Within r2SCAN+rVV10, the ligand transfer O* + CF4 → O-CF3* + F*, which hands F to a top Si atom (originally bonded to 4 O) on a-SiO$_2$, 1.4 free OH per square nanometre (A = 1.45 nm² per surface cell) (remark: one patch of a glass that a learned potential made; the site is in a strained three-membered ring; the surface is metastable, as it has a lower form) is found to have a fluorine-silicon distance in the transition-state geometry, for the bond that forms of 1.76 Å, a carbon-oxygen distance in the transition-state geometry, for the bond that forms of 2.19 Å, a carbon-fluorine distance in the transition-state geometry, for the bond that breaks of 2.06 Å and a minimum possible magnitude of the TS imaginary frequency of 305 1/cm.